First-principles data

* gaseous HfMe2, name: dimethylhafnium: binary-encounter-Bethe (BEB) theory on G0W0 levels//ωB97X-D3(BJ) (remark: not checked against measurements; the spin-orbit correction may lower a closed shell slightly too much) peak total electron-impact ionization cross section 13.4 Å², electron energy at the peak of the ionization cross section 60 eV
* the reaction IrCl(CO)3* → Ir(CO)3* + Cl* on Ir(111) precovered with 5.8 CH3 per nm², 1.03 nm² cell: harmonic transition-state theory on r2SCAN+rVV10//rev-vdW-DF2 (remark: the same calculation in rev-vdW-DF2 missed its lab check on clean surfaces' barriers; no saddle, as the path falls straight to the products; may be too fast, as any rise to the separated fragments isn't counted) log10 of the reaction probability per collision from the gas (300 °C, if the layer doesn't block it) 0.0
* 4H-CSi, vanadium-on-Si substitution, 4H polytype, charge 0, spin 1/2, on the quasi-cubic site of Si, about Cs symmetry, nucleus: V with 4 C at 1.95 to 1.99 Å, part of the defect and with the most spin: r2SCAN on HSE06 geometries (remark: not checked against measurements) quadrupole coupling eQVzz/h of ⁵¹V -6.59 MHz
* silicon dangling bond with two Si neighbors and one O neighbor, near the interface between Si(001) and HfO2, 0.6 Å into the Si from interface 2, the lower (001) face of Si against HfO2, total charge 0, reaction: Si• + H2O → Si-OH + H: HISS + transition-state theory with a kT/h prefactor (remark: one path at one site in one model; the released atom ends up bonded, not free; an end point may not be fully relaxed; more than one step, with one saddle converged; not checked against measurements) log10 of the zero-point-corrected reverse rate per second (at 125 °C) -5.3, log10 of the zero-point-corrected reverse rate per second (at 400 °C) 2.4
* diffusion of the pair of substitutional Ru and a vacancy on Si sites in bulk C11b WSi2: r²SCAN (remark: not checked against measurements) migration barrier 1.01 eV
* bare Mo(110) surface, band of the bend of NH bonded to C and two Mo (the 2nd highest in wavenumber of 3 such; one mode per cell) at the reacting site after the step aniline → NHPh* + H* (aniline dissociates at a bond to H), slab model with a cell area of 1.1 nm²: rev-vdW-DF2 (remark: such values missed their lab check in r2SCAN+rVV10; the product may have lower forms) harmonic wavenumber 746 cm-1
* amorphous AlF3, reaction Al* + 3 F* + pyridine(g) → Al vacancy + AlF3(py)(g) (py = pyridine) at a top Al atom (originally bonded to 5 F), 1.39 nm² cell: r2SCAN+rVV10 (remark: not checked against measurements; one site of one small amorphous model) overall reaction energy per atom removed 2.38 eV
* the aqueous oxidation of the Ge-Ge bond of Ge(OH)2F-GeH3 (a cluster model of germanium) by HO2⁻, 3 further explicit waters, etchant at 1 mol/L, multistep oxidation: ωB97M-V/SMD//B3LYP-D4 (remark: this method missed its lab check; probably too high, as this functional overestimates saddles with a long O-O bond; ωB97M-V's barriers for Ge and SiGe are far above those from measured etch rates) Gibbs energy barrier at 25 °C (largest rise from the reactants or any minimum reached first) 82.4 kJ/mol, log10 of the Eyring rate per bond in s⁻¹ (25 °C, 1 mol/L of etchant) -1.6, log10 of the second-order Eyring rate constant per bond in L mol⁻¹ s⁻¹ (25 °C, dilute limit) 2.2
* cubic Y2O3 (Ia-3), vacancy of Y, on the Y site with 6 O neighbours at a mean 2.28 Å, net spin 3 μB at charge +2 and 2 μB at charge +1: HISS (remark: the spin is unsure; the host also self-traps holes; such barriers missed their lab check, and real ones can be far lower) classical capture barrier from the configuration-coordinate curves (hole capture at charge +1) 0.00 eV, Marcus capture barrier (hole capture at charge +1) 0.00 eV
* Si–O bond cleavage in SiF3-OSiH3 (a cluster model of SiO2) by HF in aqueous solution, with 1 more explicit water and 1 M etchant, adduct-forming associative path: LC-ωPBE-D3(BJ)/SMD//B3LYP-D4 (remark: this method missed its lab check) Gibbs energy barrier at 25 °C (largest rise from the reactants or any minimum reached first) 63.7 kJ/mol, log10 of the Eyring rate per bond in s⁻¹ (25 °C, 1 mol/L of etchant) 1.6
* H-Ge(100) surface (2×1, 1 H on each dimer atom), etch step (*Ge)Ge(OH)3 + H2O(g) → *GeH + Ge(OH)4(g) (H2O breaking the last Ge-Ge back bond; once the site has reacted with 2 H2O), lateral cell size: 1.28 nm²: r2SCAN+rVV10 (remark: this method missed its lab check on barriers; may include the relief of strain in an etched pit) reverse barrier (from the adsorbed products) 1.38 eV
* AsGa, Ga_As-Ga_As, charge 0, spin 1, about Cs symmetry, nucleus: Ga with 3 As at 2.44 to 2.52 Å and 1 Ga at 2.56 Å, 2.56 Å from the atom with the most spin, mean of 2 alike: HSE (remark: the ground state is unsure) net spin on the atom (in its Voronoi cell) 0.030 electrons, net s spin on the atom (in its PAW sphere) 0.003 electrons, net p spin on the atom (in its PAW sphere) 0.015 electrons, net d spin on the atom (in its PAW sphere) 0.005 electrons